| formula | space group | functional | remark | result |
|---|---|---|---|---|
| Hf2PbN | P63/mmc | GGA-PBEsol | - | minimum optical phonon frequency ω_min at the Γ point (imaginary modes negative) 44.27 cm⁻¹ |
| RuAlO4 | P21/c | GGA-PBEsol | without LO-TO splitting | highest Γ-point phonon frequency 747 cm⁻¹ |